{"compound": "CuS3TlZr", "space_group": "Cmcm", "system": "temperature: 900, bands: hse06, carriers: electrons, doping: 19", "method": "strained cells' levels (r2SCAN, without spin-orbit coupling)", "CBM deformation potential E_def [eV]": 1.6}
{"compound": "AuAlTe2", "space_group": "I-42d", "system": "temperature: 600, bands: hse06, carriers: electrons, doping: 19", "method": "strained cells' levels (r2SCAN, without spin-orbit coupling)", "CBM deformation potential E_def [eV]": 6.9}
{"compound": "Mo2O4Rb", "space_group": "P1", "system": "temperature: 900, bands: hse06, carriers: electrons, doping: 19", "method": "strained cells' levels (r2SCAN, without spin-orbit coupling)", "CBM deformation potential E_def [eV]": 1.4}
{"compound": "BaLi3Mg2Sb4Y", "space_group": "P3m1", "system": "temperature: 600, bands: hse06, carriers: electrons, doping: 19", "method": "strained cells' levels (r2SCAN, without spin-orbit coupling)", "CBM deformation potential E_def [eV]": 2.8}
{"compound": "TaCu3Po4", "space_group": "P-43m", "system": "temperature: 600, bands: hse06, carriers: electrons, doping: 19", "method": "strained cells' levels (r2SCAN, without spin-orbit coupling)", "CBM deformation potential E_def [eV]": 2.0}
{"compound": "Cu3AsS3", "space_group": "R3c", "system": "temperature: 600, bands: hse06, carriers: electrons, doping: 19", "method": "strained cells' levels (r2SCAN, without spin-orbit coupling)", "CBM deformation potential E_def [eV]": 1.2}
{"compound": "GaTe2Tl", "space_group": "I4/mcm", "system": "temperature: 600, bands: hse06, carriers: electrons, doping: 19", "method": "strained cells' levels (r2SCAN, without spin-orbit coupling)", "CBM deformation potential E_def [eV]": 3.1}
{"compound": "BrCaSbZn", "space_group": "P-3m1", "system": "temperature: 900, bands: hse06, carriers: electrons, doping: 19", "method": "strained cells' levels (r2SCAN, without spin-orbit coupling)", "CBM deformation potential E_def [eV]": 6.7}
{"compound": "Mg3Sb2", "space_group": "I-42d", "system": "temperature: 300, bands: hse06, carriers: electrons, doping: 19", "method": "strained cells' levels (r2SCAN, without spin-orbit coupling)", "CBM deformation potential E_def [eV]": 2.3}
{"compound": "MgCd3Te8", "space_group": "R-3", "system": "temperature: 900, bands: hse06, carriers: electrons, doping: 19", "method": "strained cells' levels (r2SCAN, without spin-orbit coupling)", "CBM deformation potential E_def [eV]": 1.3}
{"compound": "As4Ba2Si", "space_group": "I-42d", "system": "temperature: 300, bands: hse06, carriers: electrons, doping: 19", "method": "strained cells' levels (r2SCAN, without spin-orbit coupling)", "CBM deformation potential E_def [eV]": 1.5}
{"compound": "CsInSb2As2", "space_group": "C2221", "system": "temperature: 600, bands: hse06, carriers: electrons, doping: 19", "method": "strained cells' levels (r2SCAN, without spin-orbit coupling)", "CBM deformation potential E_def [eV]": 1.4}